Within PBE0+SOC, ZnSnO3 [Amm2] is found to have a Debye temperature from elastic wave velocities of 315.1 K.